First-principles data

compound; theory; V/N [Å^3/atom]
rock salt InSe; PBE; 26